First-principles data

Hf$_{2}$O$_{3}$S$_{3}$Sn, 2D form / RPBE (remark: doubtful: it includes the strain energy of another functional's geometry) / ΔE$_{mix}$ vs. isostructural 2D Hf$_{2}$SnS$_{6}$ and 2D Hf$_{2}$SnO$_{6}$ -27.11 meV atom⁻¹